Computed values

Compound  Symmetry  Case  Theory  Remark  Result
wurtzite GaN alloyed with Ca and Ge at 16.7% and 16.7% of the cation sites, respectively  -  relaxed lattice parameters and positions (zero stress), one Ga32Ca8Ge8N48 SQS, no configurational averaging  r²SCAN+rVV10  -  Q_Bader(Ga), mean 1.64 e; Q_Bader(Ca), mean 1.45 e; Q_Bader(Ge), mean 2.03 e; Q_Bader(N), mean -1.68 e
gas-phase reaction HfCp2Cl2 + cyclo[NHSiH2NHSiH2] → Hf(cyclo[NSiH2NHSiH2])CpCl2 + CpH  -  second reactant: a molecular model of a silazane ring of two Si; surface modeled: silicon nitride  PW6B95-D3(BJ)//ωB97X-D3(BJ)  not checked against measurements; a structure keeps a stray imaginary mode  enthalpy of activation at 298 K (singlet pathway, from separated reactants) 116.3 kJ/mol
sinoite (Si2N2O)  -  copper at the silicon position (CuSi), charge -2, spin 1/2, about C1 symmetry, nucleus: Cu with 1 O at 1.85 Å and 3 N at 1.89 to 2.02 Å, part of the defect and with the most spin  PBEsol on HSE06 geometries  transition-metal guests' couplings missed their lab check; much of the isotropic part may be the PAW potential's error; the orbital term is left out, and may be large  ⁶³Cu isotropic hyperfine constant -86.7 MHz
reaction SiHFI(g) + e⁻ → SiHI(g) + F⁻(g)  -  -  B2GP-PLYP-D3(BJ)//ωB97X-D3(BJ)  not checked against measurements  thermochemical reaction threshold ΔE(0 K) 1.72 eV
amorphous MoO3 with an OH density of 4.1 nm⁻², as a model of native Mo oxide  -  reaction O-H* + Ru(EtCp)(NC4H4) → O-Ru(NC4H4)* + EtCpH (Ru(EtCp)(NC4H4) = (ethylcyclopentadienyl)(pyrrolyl)ruthenium), supercell area 1.46 nm², p_gas = 10 Pa  transition-state theory on r²SCAN+rVV10  this method missed its lab check on sticking probabilities; one patch of a glass that a learned potential made; with estimated vibrations  log10 of the net rate per site in s⁻¹ at 150 °C, ignoring competing reactions -7.4; log10 of the net rate per site in s⁻¹ at 250 °C, ignoring competing reactions -4.1; log10 of the net rate per site in s⁻¹ at 350 °C, ignoring competing reactions -3.4; log10 of the net rate per site in s⁻¹ at 450 °C, ignoring competing reactions -3.0
O2 on the (0001) surface of ruthenium  -  -  r²SCAN+rVV10//rev-vdW-DF2  the same calculation in rev-vdW-DF2 missed its lab check; some starts fell apart, so it may be short-lived  adsorbate binding energy (negative = attractive) -0.82 eV; formation energy ΔE_f with respect to gaseous H2O and H2 4.15 eV
Mo(110)-(2×1) with 0.5 ML of O in threefold hollow sites  -  reacted SiHCl3 (split into Cl2HSi (on O) and Cl (on Mo)), θ = 0.89 nm⁻²  r²SCAN on r²SCAN+rVV10 geometries  other products may be lower  work function (WF) of the surface with the adsorbed species 4.83 eV
acidic Sn–O hydrolysis (cluster: Sn(OH)3-OSn(OH)3, model for: SnO2, etchant: aq. H3O⁺)  -  hydrolysis reaction, 3 additional explicit waters, etchant concentration 1 mol/L  r²SCAN-D4/SMD//B3LYP-D4  this method missed its lab check; the change with temperature is unreliable; the metal has fewer neighbors than in many solids, so may react far more easily than its film; the metal may hold too few waters; ωB97M-V's barriers on metals are below measured ones; forms with a further bridge, which can be much lower, were left out  decadic logarithm of the Eyring–Polanyi rate per bond in s⁻¹ at 80 °C with etchant at 1 mol dm⁻³ 5.8; decadic logarithm of the Eyring–Polanyi rate per bond in s⁻¹ at 160 °C with etchant at 1 mol dm⁻³ 7.1
dissociative electron capture by gaseous HfBr2 to give HfBr⁻ and atomic bromine  -  -  ωB97M-V//ωB97X-D3(BJ)  not checked against measurements; spin-contaminated  thermochemical reaction threshold ΔE(0 K) 3.98 eV
zinc-blende GaAs  F-43m  interstitial Mg, charge +2, no free-carrier scattering, 1e20 defects/cm³  PBEsol (partly with r²SCAN force constants) + T-matrix and Boltzmann transport  the same calculation in r2SCAN missed its lab check on dopants that give free carriers; the defect's scattering is probably a little low  κ_L reduction at 300 K 27 %; defect contribution to the thermal resistivity at 300 K 10 m K/kW
dissociation of adsorbed SiFI3 into SiI3* and F* on Si-terminated NiSi2(111)  -  -  optB88-vdW//rev-vdW-DF2  not checked against measurements  ΔE_r (each adsorbed species calculated separately) -1.07 eV
HgCd2  I4/mmm  r2SCAN structure  PBEsol  -  ballistic conductance per unit area across the (001) plane 0.701 ×10¹⁵ S/m²; ballistic conductance per unit area across the (100) plane 0.678 ×10¹⁵ S/m²; ballistic conductance per unit area across the (110) plane 0.688 ×10¹⁵ S/m²; ballistic conductance per unit area across the (101) plane 0.706 ×10¹⁵ S/m²; ballistic conductance per unit area across the (111) plane 0.707 ×10¹⁵ S/m²
Al2 Ni1 Y1  #63  r2SCAN-optimized geometry with lattice parameters a < c < b  PBEsol  -  ρ₀λ product along a (constant mean free path approximation) 12.2 ×10⁻¹⁶ Ω m²; b-axis ρ₀λ figure of merit in the constant-mean-free-path approximation 19.3 ×10⁻¹⁶ Ω m²; product of bulk resistivity and electron mean free path for current along c, with constant mean free path 26.1 ×10⁻¹⁶ Ω m²; ρ_0λ from the directionally averaged conductivity in the constant-mean-free-path approximation 17.4 ×10⁻¹⁶ Ω m²
Ge(110) surface with each topmost Ge atom bonded to one H atom  -  etch step (*Ge)(*GeH)2GeH + H2(g) → (*Ge)(*GeH)GeH2 + *GeH2 (H2 breaking the Ge-Ge chain bond), in-plane cell area of 1.36 nm²  transition-state theory on HSE06-D3(BJ)//r²SCAN+rVV10  r2SCAN+rVV10 missed its lab check on barriers  log10 of the reaction rate per free site in s⁻¹ from the gas phase at 1 Torr and 25 °C -42.6; log10 of the reaction rate per free site in s⁻¹ from the gas phase at 1 Torr and 250 °C -22.1; log10 of the reaction rate per free site in s⁻¹ from the gas phase at 1 Torr and 600 °C -11.2
amorphous In-Zn oxide (In:Zn = 5:1)  -  O atom (bonded to 4 In; 2.96 Å from the defect) at interstitial H (charge -1; as H on metal; nearest metals In at 1.8 Å, In at 2.6 Å, In at 2.7 Å, In at 3.0 Å and In at 3.1 Å)  HSE06 on r²SCAN geometries  such values missed their lab check; a learned potential made the glass; usually not the lowest form at this charge  ¹⁷O quadrupolar coupling constant C_Q -2.00 MHz
interstitial H in non-crystalline InGaZnO4  -  168-atom model no. 4, E_F = E_CBM, chemical potential from ½H2  DD-PBE0  a learned potential made the glass; not checked against measurements; includes a lasting rearrangement of the glass  minimum E_form over sites (q = -1, hydroxyl next to 2 trapped electrons) -0.27 eV